Q: What does PBE give for TaHfC2 (P-3m1)?
A: The DOS within ~0.2 eV of EF is 0.282 states/eV per atom and the mean carrier speed at the Fermi energy is 6.221 10⁵ m/s.